Simulation summary

* Ir3Li (space group Imm2): PBEsol + Boltzmann transport (remark: the same calculation in r2SCAN missed its lab check) phonon-limited electrical resistivity along a at 295 K 9.49 μΩ·cm, ρ_b(295 K), phonon-limited 23.9 μΩ·cm, c-axis phonon-limited resistivity at 295 K 17.2 μΩ·cm, directionally averaged electron-phonon resistivity at 295 K 14.6 μΩ·cm
* Nb3B4 (space group Immm): r²SCAN + Boltzmann transport (remark: this method missed its lab check) phonon-limited electrical resistivity along a at 295 K 7.84 μΩ·cm, ρ_b(295 K), phonon-limited 10.3 μΩ·cm, c-axis phonon-limited resistivity at 295 K 11.3 μΩ·cm, directionally averaged electron-phonon resistivity at 295 K 9.58 μΩ·cm